First-principles data

According to r2SCAN with semicore states, a Ga atom (bonded to 4 O at 1.83 to 1.86 Å) (the 3rd highest in coupling of 3 such) in amorphous In-Ga oxide (In:Ga = 1:5) (defect-free, quenched sample 3) (remark: such values missed their lab check; a learned potential made the glass) has a ⁷¹Ga quadrupole coupling C_Q (eQV_zz/h) of 9.5 MHz.

At the HSE06 ΔSCF on r2SCAN+rVV10 geometries level, a Si atom (in Cl5Si2; bonded to 3 Cl and Si) of the adsorbed product of the step O-H* + Si2Cl6 → O-Si(SiCl3)Cl2* + HCl (SiCl3 = trichlorosilyl) on ZnO(10-10) (wurtzite), hydroxylated, with 3.0 terminal OH/nm², 3.0 bridging OH/nm² and 3.0 H2O/nm² (adsorbed at a surface density of 0.75 × 10¹⁴ per cm²) (remark: not checked against measurements; the product may have lower forms) shows a Si 2p3/2 core-level shift (CLS) from the line of Si with bonds to 3 Cl and to Si in gas-phase Si2Cl6 of -1.40 eV.

According to DD-r2SCAN, a gold–bismuth defect pair (Au_Si–Bi_Si) in Si (silicon) (spin state with total moment 0 μB for defect charge 0 and 1 μB for defect charge -1) (remark: the spin is unsure; such values missed their lab check) has a vertical PL energy, conduction band electron captured by the defect at q = 0 of 0.35 eV, a vertical photoionization energy for electron emission from charge state -1 of 0.56 eV, a vertical photoluminescence energy for hole capture at charge -1 of 0.59 eV and a vertical excitation energy from the VBM to the defect level, initial charge state 0 of 0.79 eV.

At the rev-vdW-DF2 on r2SCAN+rVV10 geometries level, the reaction Si-O + H2S → Si-SH + H-O of one molecule with one Si-O bond in porous organosilicate glass (SiCOH) with two methyl groups to three Si (modelled as Si27C18O45H54) (at one 1.61 Å bond picked as typical, with the attacked Si bonded to 4 O, and the leaving O to 2 Si at an angle of 149° to the bond) (remark: barely checked against measurements; the glass is a bond-switching model; probably about 0.2 eV too low, to judge by coupled cluster on molecules) shows a relative TS energy ΔETS (w.r.t. the gas-phase reactant and guest-free glass) of 1.76 eV and an activation barrier ΔE‡ referenced to the molecule's most stable precursor state at the bond of 2.17 eV.

According to r2SCAN on HSE06 geometries, an aluminum–aluminum defect pair (Al_Si–Al_Si) in β-silicon nitride (spin-1/2 center with charge -1, near-Cs symmetry) has a total spin population on the Al atoms of 0.00 electrons, a total spin population on the N atoms of 1.00 electrons and a total spin population on the Si atoms of 0.00 electrons.

According to r2SCAN + T-matrix and Boltzmann transport, tungsten replacing aluminum (W_Al) in AlSb (aluminum antimonide) (defect conc. 1E20/cm3, q = +1, 2 unpaired e⁻, excl. free-carrier scattering) (remark: this method missed its lab check on dopants that give free carriers; the defect's scattering is probably a little low; leaves out scattering by the defect's spin or reorientation) has a lattice thermal conductivity reduction at room temperature of 64 % and an added lattice thermal resistivity Δ(1/κL) at room temperature of 29 m K/kW.

At the r2SCAN+rVV10//rev-vdW-DF2 level, AlH2(N(CH3)3) on RuAl(110) terminated by both Al and Ru (remark: the same calculation in rev-vdW-DF2 missed its lab check; the slab's lower magnetic state isn't used) shows a ΔE_form (ref. Al(s), CH4(g), NH3(g), H2(g)) of -0.92 eV.

According to RPBE//rev-vdW-DF2, C2H5(ad) on an Ir(111) slab preloaded with 3.1 acac ligands per nm² (1.61 nm² cell, acac: acetylacetonate) (remark: the same calculation in rev-vdW-DF2 missed its lab check on clean surfaces; the layer rearranges into a higher form than its reference, and a lower one may exist; the layer has a lower arrangement that the search missed; the search may have missed a lower arrangement of the layer) has an energy of formation from CH4(g) and H2(g) of 2.93 eV.

At the HSE06 ΔSCF on r2SCAN+rVV10 geometries level, a C atom (bonded to 3 H and Si; C-Si 1.86 Å) of intact adsorbed SiMe3(NMe2) on clean In2O3(111) (bixbyite, space group Ia-3) (adsorbed at a surface density of 0.56 × 10¹⁴ per cm²) (remark: its lab check passed, but had no case like this) shows a C 1s core-level binding energy (CLBE, from the surface's pre-adsorption vacuum level, aligned to one measured peak) of 289.19 eV.

At the r2SCAN+rVV10 on rescaled r2SCAN geometries level, the chlorine interstitial (Cl_i) in Au (gold) in Fm-3m, no. 225 (energetically most favorable site, Cl supplied by HCl precursor, H2 given off) (remark: not checked against measurements; the small cell strains the interstitial, raising its energy) shows a solution energy without ZPE correction of 3.95 eV and an impurity solution energy after r2SCAN zero-point correction of 3.95 eV.

At the PBEsol on HSE06 geometries level, a nitrogen–silicon defect pair (N_O–Si_Hf) in o-hafnium oxide in Pca2_1, no. 29 (charge 0, spin 1/2, on the O site with 3 Hf at a mean 2.10 Å, about C1 symmetry, nucleus: N with 1 Si at 1.83 Å and 2 Hf at 2.24 to 2.29 Å, part of the defect and with the most spin) (remark: this charge is never the stable one; the electron may be partly the host's own) shows an isotropic ¹⁴N hfcc of 19.8 MHz, a ¹⁴N anisotropic hyperfine constant b (A∥ = a + 2b) of 34.8 MHz, a ¹⁴N nuclear quadrupole coupling constant of 4.44 MHz and a Voronoi atomic spin population ρ of 0.765 electrons.

According to transition-state theory on r2SCAN+rVV10, a single Fe atom adsorbed on monolayer MoSe2 (remark: this method missed its lab check on barriers; assumes that the spin changes freely along the path) has a jump rate per path along the easiest diffusion direction at 25 °C of 1000 s⁻¹, a jump rate per path along the easiest diffusion direction at 100 °C of 120000 s⁻¹, a jump rate per path along the easiest diffusion direction at 250 °C of 2.6e+07 s⁻¹ and a jump rate per path along the easiest diffusion direction at 400 °C of 5.2e+08 s⁻¹.

According to r2SCAN on r2SCAN+rVV10 geometries, a W atom (in F4W; bonded to 4 F, and to 3 O of the surface) of the adsorbed product of the step O-H* + O-WF5* → (O)2WF4* + HF (earlier: WF6 binds at O-H and loses F as HF) on hydroxyl-terminated α-Al2O3(0001) at a bridging OH coverage of 15.3 nm⁻² (adsorbed at a surface density of 0.73 × 10¹⁴ per cm²) (remark: the product may have lower forms; less sure, as electrons probably drifted into a level that the hole pulls down) has a W Bader charge (core-hole state, incl. hole charge) of 3.07 e and a screening electrons gained by the adsorbate with the core hole (Bader count, which overstates charge transfer) of 0.73.

According to rev-vdW-DF2, Co_6 adsorbed on TMS-functionalized α-cristobalite SiO2(101) (2.4 O-TMS and 2.4 OH groups per nm²) (lowest-lying isomer found, unreacted with the support) (remark: the same calculation in r2SCAN+rVV10 missed its lab check; may include a change of the surface itself; an atom lies within the surface; includes the cost of raising sunken adatoms to the surface; a lower flat form between the capping groups may have been missed; rests on an intact structure that is metastable against reacting with the surface; the flat form may be barely stable, or a saddle; the flat form isn't level) has a binding energy per atom relative to isolated adatoms (positive = bound) of 2.35 eV and an adatom detachment energy (one atom, final state an isolated adatom) of 3.49 eV.

According to rev-vdW-DF2, the reaction Ru(acac)2(CO)2* + H* → Ru(acac)(CO)2* + Hacac* on Ru(0001) precovered with 7.5 H per nm² (1.59 nm² cell, Hacac: acetylacetone (enol), acac: acetylacetonate) (remark: this method missed its lab check on clean surfaces' barriers; only an estimate, as no saddle converged; the clean surface's cell may differ in width; the clean surface's value is doubtful) has a transition-state destabilisation relative to the clean surface, both energies referenced to the gas (positive = less stable) of 0.81 eV.

According to HSE06 on r2SCAN+rVV10 geometries, Ba+Mo co-substituted ZrO2 with the tetragonal P42/nmc structure (cation-site fractions: 3.12% Ba, 3.12% Mo) (zero pressure, one Zr30BaMoO64 SQS) (remark: not checked against measurements) has a calculated energy gap (counting any defect levels) of 3.62 eV.

At the LC-ωPBE-D3(BJ)/SMD//B3LYP-D4 level, the aqueous cleavage of the Si-O bond of Si(OH)F2-OSi(OH)3 (a cluster model of SiO2) by HF with HCl (3 further explicit waters, etchant at 1 mol/L, its parts already together, associative path) (remark: this method missed its lab check) shows a Gibbs free energy barrier at 25 °C (largest rise from the reactants or any preceding minimum) of 40.4 kJ mol⁻¹ and a log10 k (Eyring, per bond, k in s⁻¹, 25 °C, 1 M preassociated etchant) of 5.7.

According to r2SCAN with semicore states, a Ga atom (bonded to 4 O at 1.82 to 1.89 Å) in amorphous 1:4:1 indium-gallium-zinc oxide (defect-free, melt-quenched sample 5) (remark: such values missed their lab check; a learned potential made the glass) has a ⁷¹Ga quadrupole coupling C_Q (eQV_zz/h) of -16.8 MHz.

According to HSE, S on N's site next to Si on Al's site in wurtzite AlN in P63mc (charge +1, spin 1/2, about Cs symmetry, nucleus: Al with 4 N at 1.87 to 1.90 Å, 4.94 Å from the atom with the most spin, mean of 2 alike) has a ²⁷Al quadrupolar coupling constant of 1.95 MHz, an EFG asymmetry parameter η of 0.36, a Voronoi atomic spin population ρ of 0.007 electrons, a s-orbital spin population in the atom's PAW sphere of 0.003 electrons and an integrated p spin density inside the atomic PAW sphere of 0.002 electrons.

According to ωB97M-V/C-PCM//B3LYP-D4, the cleavage of the Sn–O bond by aqueous OH⁻ in the Sn(OH)-OSnOH cluster model of SnO (hydrolytic pathway, 1 M etchant, 3 added explicit waters) (remark: this method missed its lab check; rough, as its top isn't a saddle; the metal has fewer neighbors than in many solids, so may react far more easily than its film; the metal may hold too few waters; ωB97M-V's barriers on metals are below measured ones; forms with a further bridge, which can be much lower, were left out) has a Gibbs free energy barrier at 25 °C (largest rise from the reactants or any preceding minimum) of 37.8 kJ mol⁻¹ and a log10 of the Eyring rate constant per bond (s⁻¹) at 25 °C and 1 M etchant of 6.2.

At the r2SCAN+rVV10 level, the etch step (*N)(*O)2Si(NH2) + HF(g) + NH3(g) → (*N)(*O)SiF(NH2) + *OH + NH3(g) (HF breaking the Si-O back bond, with NH3 as the proton's relay) on amorphous Si2N2O surface with 1.7 NH2/nm², 3.4 OH/nm² and 3.4 NH/nm² (Si site, starting coordination 2 O (1.63, 1.64 Å) + 2 N (1.71, 1.72 Å), rupture of the 1.63 Å bond, lateral cell area 1.18 nm²) (remark: this method missed its lab check on barriers; a higher saddle may lie on the way; a proton is already shared or passed in the adsorbed state; its edge-sharing tetrahedra may be unusually reactive; one patch of a glass that a learned potential made; one site of one small amorphous model; other bonds change too; the saddle covers only a later part of the step; the surface is metastable, as it has a lower form) shows an Ea (from the adsorbed state) of 1.09 eV.

According to r²SCAN, Ga on Si's site next to interstitial F in 4H-SiC in P63mc (4H polytype, charge 0, Cs symmetry, atom: the defect's F, with 1 C and 1 Ga as neighbours) has a largest wavenumber from the one-atom partial Hessian (rest of the lattice frozen) of 759 cm⁻¹, a middle principal Einstein frequency of the atom with the rest of the lattice held fixed of 317 cm⁻¹ and a lowest principal Einstein frequency of the atom with the rest of the lattice held fixed of 177 cm⁻¹.

According to r2SCAN+rVV10, a surface Ta atom (bonded to 5 N, and to 2 C of the adsorbate; 0.7 Å below the adsorbate-free surface's top heavy atom) beside intact adsorbed CoCp2 on clean c-TaN(100) with a distorted structure (adsorbed at a surface density of 0.65 × 10¹⁴ per cm²) (remark: the thin slab distorts; the surface is metastable, as it has a lower form; partly dissociated, with a bond stretched by over 18%) has a shortest Ta–N bond length of 2.20 Å, a distance from Ta to its farthest bonded N neighbor of 2.25 Å, a closest Ta–C contact distance to the adsorbate of 2.72 Å and a largest Ta(surface)–C(adsorbate) bond distance of 2.74 Å.

According to r²SCAN, an O atom (bonded to 2 In and 1 Ga; 2.68 Å from the defect) at interstitial H (charge -1; as a hydroxyl; nearest metals Zn at 2.6 Å, In at 2.6 Å, Ga at 2.6 Å, Zn at 2.6 Å and Ga at 2.7 Å) in amorphous 5:1:3 indium-gallium-zinc oxide (remark: not checked against measurements; a learned potential made the glass; it may ionize in a larger cell; metals trap two of the electrons, and in HSE06 such forms are almost never as stable as charge +1; includes a lasting rearrangement of the glass; without the cell's charged background, about 0.2 eV higher per unit of positive charge; with the core hole its sign may differ) has an initial-state ΔBE(O 1s) vs. the O mean in the defect-free film of -0.47 eV and a ΔEB(O 1s, initial state) with respect to the same site in the defect-free cell of -0.64 eV.

According to r2SCAN with a full core hole, an O atom (neighbours Ga at 1.84 Å (which has 4 O), In at 2.08 Å (6 O), In at 2.17 Å (6 O)) in amorphous 2:1:3 indium-gallium-zinc oxide (defect-free quenched configuration #6, spectral broadening 1 eV, measured ZnO peak used as the energy calibration standard) (remark: such values missed their lab check; a learned potential made the glass) has an E_onset (O K-edge, σ = 0.25 Mb) of 532.01 eV, a centroid energy of the O K-edge absorption spectrum between 528 and 548 eV of 538.57 eV, a 1st peak energy in O K-XANES (of 3 peaks) of 534.0 eV, an absorption peak position E_peak at the O K edge (peak 2 of 3) of 538.0 eV and an O K-edge absorption peak energy (3rd of 3 peaks) of 543.3 eV.

At the DFT-LDA level, monoclinic Hf0.25Zr0.75O2, space group P21/c, doped with strontium (6.25% of cation sites) and containing 3.12% compensating oxygen vacancies (zero pressure, one Zr23Hf7Sr2O62 SQS) (remark: not checked against measurements) shows an E − E_Pca2_1 of -18.2 meV per formula unit.

At the LAK on r2SCAN geometries level, AlAs:Ge (F-43m, N_Ge = 3.4×10²⁰ cm⁻³, 1.56% of Al sites) (periodically repeated neutral dopants, lattice constants fixed at the undoped r2SCAN values, no SOC) (remark: not checked against measurements; one dopant per cell can't show mixed charge states) shows a free carriers per dopant in the host bands of 0.00.

According to DD-RSH-CAM, K on Ga's site in GaAl7N8 in Cm (an ordered alloy) has a full width at half maximum of the emission band at room temperature for electron capture at charge -1 of 0.66 eV.

According to r2SCAN+rVV10, a surface N atom (bonded to 3 H and Ga; donating 2 H bonds to N, donating an H bond to O; 0.1 Å below the adsorbate-free surface's top heavy atom) beside reacted acetic acid (split into C2H3O2 (with no bond to the surface) and H (on N)) on NH2-terminated GaN(0001) with NH3 replacing NH2 on one in four of the top Ga atoms (adsorbed at a surface density of 0.95 × 10¹⁴ per cm²) (remark: the slab has an unscreened polarization field; other products may be lower) has a shortest N–H bond length of 1.02 Å, a distance from N to its farthest bonded H neighbor of 1.06 Å, a N-Ga bond distance of 1.97 Å, a shortest H···acceptor distance for H-bonds donated to N of 1.90 Å and a hydrogen-bond distance from the donated H to the O acceptor of 1.61 Å.

At the ωB97M-V//ωB97X-D3(BJ) level, the gas-phase formation of SiHF3 and SiHCl2F from SiF4 and SiH2Cl2 via ligand exchange (remark: not checked against measurements) shows a ΔH of reaction at 298 K of -2.0 kJ mol⁻¹, a ΔrG(100 °C, 1 bar) of -9.0 kJ mol⁻¹, a ΔrG(200 °C, 1 bar) of -10.8 kJ mol⁻¹, a ΔrG(300 °C, 1 bar) of -12.7 kJ mol⁻¹ and a ΔrG(400 °C, 1 bar) of -14.5 kJ mol⁻¹.

According to r²SCAN, an O atom (bonded to 3 In and 1 Zn; 2.88 Å from the defect) at interstitial H (charge -1; as H on metal; nearest metals Zn at 1.7 Å, In at 2.0 Å, Zn at 2.5 Å, Zn at 3.2 Å and In at 3.3 Å) in amorphous In-Zn oxide (In:Zn = 5:1) (remark: such values missed their lab check; a learned potential made the glass; usually not the lowest form at this charge) has a C_Q (e²qQ/h) of ¹⁷O of 2.20 MHz and an EFG asymmetry parameter η of 0.63.

According to r²SCAN, HfO2:S in the polar Pca21 orthorhombic phase, 6.25% anion-site substitution (σ = 0, Hf32O60S4 cell, lowest unconstrained +P → −P path found for 32 f.u.) (remark: not checked against measurements) has a ferroelectric switching barrier of 28.6 meV per formula unit.